First-principles data

Calculations on La12Co5Zn in Immm with r2SCAN meta-GGA yield a shortest La–Co bond length of 2.53 Å and a shortest La–Zn bond length of 3.44 Å.
With r2SCAN meta-GGA, we obtain for Sc6Ir5Al in Immm a volume of 16.9 A^3/atom.
Calculations on Pd3AuZn8 in C2/m with r2SCAN meta-GGA yield a reflectance (λ = 450 nm) of 49 %, a reflectance (λ = 550 nm) of 59 %, a reflectance (λ = 633 nm) of 66 % and a reflectance (λ = 650 nm) of 68 %.
With r2SCAN meta-GGA, we obtain for La4N2BrCl in P-6m2 a volume of 22.7 A^3/atom.
With r²SCAN+rVV10, we obtain for CsTl2AcI6 in R3 a principal EFG component V_zz at the Cs site of 3.86 ×10²¹ V/m², an asymmetry parameter of the electric field gradient at Cs of 0.00, a Cs quadrupolar coupling constant C_Q (absolute value) of 0.320 MHz, a frequency of the uppermost Cs NQR line of 0.069 MHz, a principal EFG component V_zz at the Ac site of -3.42 ×10²¹ V/m² and an asymmetry parameter of the electric field gradient at Ac of 0.00.
With r2SCAN meta-GGA, we obtain for La2PdCu3Sb4 in P-4m2 an imaginary part of the interband dielectric function at 0.5 eV of 30, an imaginary part of the interband dielectric function at 0.75 eV of 27, an imaginary part of the interband dielectric function at 1 eV of 22, an imaginary part of the interband dielectric function at 1.25 eV of 21, an imaginary part of the interband dielectric function at 1.5 eV of 26 and an imaginary part of the interband dielectric function at 2 eV of 21.
Calculations on Ti4Sn2CN in P-3m1 with r2SCAN meta-GGA yield an unscreened Drude plasma frequency ħω_p of 4.37 eV, a minimum unscreened ħω_p over polarizations of 2.23 eV, a lowest plasmon frequency of 15.87 eV, a solar absorptivity of the opaque material of 45 %, a T_vis of a 10 nm film of 25 % and a width of the hyperbolic region of 0.00 eV.
Calculations on CdAlSbSe in R3m with r²SCAN+rVV10 yield an energy spacing of the two uppermost valence bands of 0.00 eV.
Calculations on NaMgAuTe2 in P2/c with r²SCAN+rVV10 yield a mean Bader atomic volume of sodium of 10.7 Å3, a mean Bader atomic volume of magnesium of 7.0 Å3, a mean Bader atomic volume of gold of 32.1 Å3 and a mean Bader atomic volume of tellurium of 47.0 Å3.
Calculations on Ba2MgSn3 in Cm with r2SCAN meta-GGA yield a bulk resistivity times mean free path along the axis where the product is largest of 353 ×10⁻¹⁶ Ω m².
Calculations on HfTi5N6 in C2/m with r2SCAN meta-GGA yield a plasma frequency ω_p of 6.36 eV, an rms band velocity at the Fermi level of 6.17 ×10⁵ m/s, a ρ_0λ product of 7.88 ×10⁻¹⁶ Ω m², a ħω_p,min of 6.12 eV, a maximum plasma frequency of 6.52 eV and a product of resistivity and electron mean free path along the most favourable axis of 7.53 ×10⁻¹⁶ Ω m².
Calculations on GeAsTe in Pnna with r²SCAN+rVV10 yield a calculated band gap of 1.20 eV.